Simulation summary

ScZn2Al3 (P6/mmm) by DFT-PBEsol => energy of formation -0.1 eV per atom
NbVSe5 (Pnma, orthorhombic) by DFT (r2SCAN) => energy of formation -0.4 eV per atom
ZrCuAl2 (P4/mmm) by AM05 => energy of formation -0.4 eV per atom
KSrBi (F-43m, cubic) by DFT-PBEsol => energy of formation -0.6 eV per atom
MoZr2TiN4 (Cmmm, orthorhombic) by DFT (r2SCAN) => energy of formation -1.5 eV per atom
Ba2InO3Cl (P4/nmm, tetragonal) by DFT (LDA) (remark: doubtful: it includes the strain energy of another functional's geometry) => energy of formation -2.6 eV per atom
Ni4ZnSb (C2/m, monoclinic) by hybrid DFT (HSE06) => energy of formation -0.1 eV per atom
LiCuGa2O4 (P-6m2) by hybrid DFT (HSE06) => energy of formation -1.6 eV per atom
NaLaHfO4 (P4/nmm, tetragonal) by vdW-DF-cx (remark: doubtful: it includes the strain energy of another functional's geometry) => energy of formation -3.2 eV per atom
RuAu (P4/nmm, tetragonal) by AM05 (remark: doubtful: it includes the strain energy of another functional's geometry) => energy of formation 0.2 eV per atom
MgHg2Se2Te (Imm2, orthorhombic) by DFT (LDA) (remark: doubtful: it includes the strain energy of another functional's geometry) => energy of formation -0.5 eV per atom
AuMgCu2 (P4/mmm, tetragonal) by DFT (LDA) => energy of formation -0.2 eV per atom
SrYCuS3 (Cmcm, orthorhombic) by PET-OMat-S (machine-learned potential) => energy of formation -1.7 eV per atom
TiSnPt2Se8 (P2/m) by r2SCAN+rVV10 => energy of formation -0.6 eV per atom
ScInPbCl6 (P312, trigonal) by DFT (r2SCAN) => energy of formation -1.8 eV per atom
Y3C (Immm) by DFT-PBEsol => energy of formation -0.2 eV per atom
Mg3CdSe4 (R-3m, rhombohedral) by DFT-PBEsol => energy of formation -1.1 eV per atom
La2CuAl7 (P4mm, tetragonal) by DFT-PBEsol => energy of formation -0.4 eV per atom
ScTiNi4 (F-43m) by DFT (r2SCAN) => energy of formation -0.4 eV per atom
HfRu2P2 (I4/mmm) by DFT-PBEsol => energy of formation -0.9 eV per atom
MoGeAs (P4/nmm, tetragonal) by hybrid DFT (HSE06) (remark: doubtful: it includes the strain energy of another functional's geometry) => energy of formation 0.0 eV per atom
Ga2AlIn2N5 (R3m) by TM => energy of formation -0.4 eV per atom
Al6Si5 (R-3c, rhombohedral) by DFT-PBEsol => energy of formation 0.1 eV per atom
GaNbO4 (F-43m, cubic) by hybrid DFT (HSE06) => energy of formation -2.4 eV per atom
Rb2TiBr4Cl2 (I4/mmm, tetragonal) by DFT-PBEsol => energy of formation -1.7 eV per atom
ZrGe2O6 (P-31m, trigonal) by DFT (r2SCAN) => energy of formation -2.4 eV per atom
Y2Cl2I3Br (P1, triclinic) by PET-OMat-S+D3(BJ) (machine-learned potential) => energy of formation -2.1 eV per atom
MgThN2 (Pmmn, orthorhombic) by DFT (r2SCAN) => energy of formation -1.4 eV per atom
ZrVC2 (P63/mmc, hexagonal) by BLYP => energy of formation -0.6 eV per atom
NaCl (P42/mnm) by DFT (r2SCAN) => energy of formation -2.0 eV per atom [measured: NaCl (Fm-3m): formation enthalpy -411.15 kJ/mol (298.15 K)]
Ti2WIn (P4/mmm, tetragonal) by AM05 => energy of formation -0.2 eV per atom
Ga4Te2SeS (R3m, rhombohedral) by rVV10 => energy of formation -0.4 eV per atom